Simulation summary

F-adsorbed Pd(111) (θ = 11.4 F/nm², initially adsorbate-free surface), 0.79 nm^2 surface supercell by r2SCAN+rVV10 (remark: a rebuilt layer, which a real surface needn't reach; its electronic state is in doubt; r2SCAN+rVV10's magnetism here may be an artefact) => Bader charge state (average net charge) of newly added F attached to 2 Pd -0.59 e, average F-Pd distance for added F with 2 bonded Pd neighbors 2.054 Å
clean Ti(0001), Mo atom (in Cl4Mo; bonded to 4 Cl, and to 3 Ti of the surface) of the adsorbed product of the step MoCl5 → MoCl4* + Cl*, adsorption density 0.84 nm⁻² by r2SCAN ΔSCF on r2SCAN+rVV10 geometries (remark: not checked against measurements; the product may have lower forms; less sure for a transition metal in a compound) => Mo 3d5/2 core-level shift vs. Mo bonded to 6 C in gaseous molybdenum hexacarbonyl (adsorbate-free surface work function added) -2.95 eV, initial-state part of the Mo 3d5/2 shift (relative to Mo bonded to 6 C in gaseous hexacarbonylmolybdenum, after adding the adsorbate-free surface's work function) 0.04 eV, final-state (screening) part of the Mo 3d5/2 shift (relative to Mo bonded to 6 C in gaseous hexacarbonylmolybdenum, after adding the adsorbate-free surface's work function) -2.99 eV
the second intermediate in the aqueous cleavage of the Nb-N bond of NbO(OH)2-NHNbO(OH)2 (a cluster model of the oxidised surface of a nitride of Nb) by HF, 3 further explicit waters, etchant at 1 mol/L, a path on which the metal first binds the new group; at this point: with the bond whole and a new group other than water on the metal by B3LYP-D4/C-PCM => d(Nb–N) for the bond to the leaving group 2.279 Å, new-bond length d(Nb–F) 1.965 Å, angle between the newly formed bond and the leaving-group bond 79 deg
CHCHC* dissociation into C2H2* and C* on Rh(100) by harmonic transition-state theory on r2SCAN+rVV10//rev-vdW-DF2 (remark: the same calculation in rev-vdW-DF2 missed its lab check on barriers) => log10 of the forward rate constant in s⁻¹ at 200 °C 10.8, log10 of the forward rate constant in s⁻¹ at 300 °C 11.2, log10 of the forward rate constant in s⁻¹ at 400 °C 11.5, common logarithm of the rate constant of the back reaction in s⁻¹ per site, at 300 °C and unit coverages -0.6
wurtzite AlN in P63mc, Ti on Al's site, neutral, 1 unpaired electron by HSE06 (partly with r2SCAN force constants) + T-matrix (remark: not checked against measurements; leaves out scattering by the defect's spin or reorientation) => lowest resonant phonon-scattering frequency, sharp or broad, from the scattering phase shifts 4.3 THz
polar o-Hf0.5Zr0.5O2 with 3.12% of the cations replaced by Ba and 1.56% of the O sites left vacant as compensation, (001) film, +3% biaxial strain, one Zr16Hf15BaO63 SQS, lowest-barrier unconstrained switching path found, 32 f.u. by r2SCAN+rVV10 => cell volume per cation at the saddle point 35.23 Å³, theoretical band gap Eg (at the transition state) 4.1 eV
O_i at the SiO2/Al0.25Ga0.75N interface for both polarities of Al0.25Ga0.75N, 2.4 Å into the Al0.25Ga0.75N from interface 2, the N face, (000-1), of Al0.25Ga0.75N against SiO2, bonded to 2 Al + 2 Ga at charge +2, bonded to 2 Al + 1 Ga at charge -2 by hybrid DFT (HSE06) (remark: one site in one model; includes a wider rearrangement of the stack; the defect moves or rebonds away from this site; this method missed its lab check) => (+2/0) charge transition level above the VBM of Al0.25Ga0.75N 1.55 eV, CTL (+2/0) depth below the Al0.25Ga0.75N CBM 2.17 eV, (+2/0) charge transition level above the a-SiO2 VBM 2.45 eV, CTL (+2/0) depth below the a-SiO2 CBM 5.02 eV
monoclinic hafnium oxide in P21/c, no. 14, vacancy–N complex (V_O–N_O), 4-fold Hf-coordinated O site (mean distance 2.20 Å) and 3-fold Hf-coordinated O site (mean distance 2.08 Å), total magnetic moment 1 μB for q = +2 and 0 μB for q = +1, metastable configuration for q = +2 by DFT (r2SCAN) (remark: one charge is never the lowest (negative U)) => configuration coordinate displacement ΔQ for the +2/+1 transition 3.39 amu^½ Å, largest atomic displacement between the +2 and +1 charge states 0.13 Å
In-Ga-O in the amorphous phase (In:Ga at. ratio 2:1), Ga atom (bonded to 5 O at 1.84 to 2.03 Å), quenched structure 3, no defects by DFT (r2SCAN) (remark: such values missed their lab check; a learned potential made the glass) => ⁷¹Ga quadrupolar coupling constant C_Q -16.6 MHz, η (EFG) 0.48
surface step SiH4* + Cl* → SiH3* + HCl* on Si-terminated tetragonal WSi2(112) with 8.0 Cl per nm² already adsorbed, cell cross-section 1.24 nm^2 by rev-vdW-DF2 (remark: this method missed its lab check on clean surfaces' barriers; the layer has a lower arrangement that the search missed; the barrier may be too high, as the path starts above the reactants' lowest state; the surface itself rearranges; the layer rearranges into a higher form than its reference, and a lower one may exist; may include a further rebuilding of the surface) => ΔETS relative to the clean surface (gas-phase reference for both) 1.34 eV
gaseous Cu(nacnac)(OH2)⁺, doublet, cation of: aqua(N,N'-dimethyl-2,4-pentanediiminato)copper by ωB97X-D3(BJ) (remark: a structure keeps a stray imaginary mode) => distance between the central Cu atom and a coordinating N atom 1.983 Å, Cu–O distance 2.030 Å, N–Cu–N valence angle 101 deg, N–Cu–O angle 130 deg
bare monoclinic ZrO2(-111), Sn atom (bonded to 4 N, and to 2 O of the surface) of intact adsorbed Sn(NMe2)4, coverage 0.75 per nm² by r2SCAN+rVV10 => minimum Sn–N bond length 2.05 Å, Sn-N bond length (max) 2.21 Å, smallest r(Sn–O) to a substrate atom 2.24 Å, maximum Sn–O bond distance to the substrate 2.38 Å, height along the surface normal, measured from the adsorbate-free slab's topmost heavy atom 1.7 Å
c-silicon, Li–Pt complex (Li_i–Pt_Si), charge -1, spin 1, about Cs symmetry, nucleus: Si with 1 Pt at 2.35 Å, 3 Si at 2.35 to 2.40 Å and 1 Li at 2.69 Å, 2.35 Å from the atom with the most spin, mean of 2 alike by r2SCAN on HSE06 geometries (remark: the ground state is unsure; sensitive to the k-mesh; rough, as it's sensitive to the k-mesh; the isotropic part lacks core polarization) => ²⁹Si a_iso -72.0 MHz, ²⁹Si dipolar hyperfine coupling T (A∥ = a_iso + 2T) -9.60 MHz
gaseous BF3, name: boron trifluoride by binary-encounter-Bethe (BEB) theory on G0W0 levels//ωB97X-D3(BJ) (remark: this method missed its lab check) => maximum total electron-impact ionization cross section 4.78 Å²
amorphous mixed oxide of indium, gallium and zinc in the atomic proportions 1:3:2, O atom (neighbours Ga at 1.82 Å (which has 4 O), Ga at 1.89 Å (5 O), Zn at 1.97 Å (5 O)), non-defective cell, melt-quench realization 6, spectrum broadened by 1 eV, photon energies calibrated using the experimental ZnO peak by r2SCAN with half a core hole (remark: not checked against measurements; a learned potential made the glass) => O K-edge absorption cross section at the 1st of 2 peaks 1.21 Mb, oxygen K-edge photoabsorption cross section at peak 2 of 2 0.73 Mb
interstitial Sb in amorphous Zr41Si11N48, atom relaxed after insertion at the largest voids, unweighted mean over sites by DFT (r2SCAN) (remark: a learned potential made the glass) => q_Bader(Sb) at the energy minimum -0.96 e, VB(Sb), relaxed site 29.5 Å³, magnetic moment of Sb at rest (not at a saddle point) 0 μB, shortest interatomic distance from Sb after relaxation 2.64 Å